formula  space group  system  functional  calculated bandgap energy [eV]  observed
trigonal NbPt3S8 (niobium platinum sulfide)  P-3m1, no. 164  +3.6% biaxial strain in the (0001) plane  DFT-LDA  0.00  -
trigonal ordered Na1.5Rb0.5KBi  P3m1, no. 156  -  hybrid DFT (HSE06)  0.22  -
HfZr2Pt4Ge2Si2  Immm  -  HSEsol  0.00  -
Sc7Ni2Te2  Imm2  +3% uniaxial strain along [100]  MGGAC  0.00  -
carbon dioxide-III  -  -  HISS  9.33  -
trigonal LaAgSeSO8  P3m1, no. 156  -  DFT (PBEsol)  2.42  -
trigonal Ag7Ga2 intermetallic  P-3m1, no. 164  +1% uniaxial strain along [0001]  DFT (PBEsol)  0.00  -
orthorhombic SnO2 (stannic oxide)  Pnma, no. 62  -  hybrid DFT (HSE06)  2.67  SnO2 (tetragonal, P42/mnm): band gap 3.6 eV